crystal  case  theory  theoretical lowest direct band-gap energy E_dir [eV]
HfZrSeS3O2  2D sheet, -1% equibiaxial in-plane strain  HSEsol  2.164